Calculated properties

- elementary step HI* → H* + I* on O/Mo(110) (O precoverage 10.7 nm⁻²), 1.12 nm² of surface per periodic cell: RPBE//rev-vdW-DF2 (remark: not checked against measurements; the layer rearranges into a lower form than its reference; the layer has a lower arrangement that the search missed) surface reaction energy ΔE, each adsorbate in its own cell -1.52 eV
- pristine Ru(0001), reaction HfCl4 → HfCl3* + Cl* at a full inhibitor layer of thiophene (bound by thiophene → C4H4S*; 2.5 per nm²), cell footprint 1.57 nm²: r2SCAN+rVV10 (remark: not checked against measurements) energy of the adsorbed products relative to the separated reactants -1.19 eV
- amorphous SiO2 with 4.1 OH per nm², reaction O-[C3H9Si]* + Hf(MeCp)2Me(OMe) → O-Hf(MeCp)2(OMe)* + [C3H9Si]Me (Hf(MeCp)2Me(OMe) = methoxo(methyl)bis(methylcyclopentadienyl)hafnium) at a full inhibitor layer of (dimethylamino)trimethylsilane (bound by SiMe3(NMe2) + H* → SiC3H9* + C2H7N; 2.8 per nm²), less one molecule per cell,, 1.45 nm² cell: r2SCAN+rVV10 (remark: not checked against measurements; one patch of a glass that a learned potential made; the separated products may be too high; the slab has a lower form) reaction energy from the separated reactants to the separated products -0.38 eV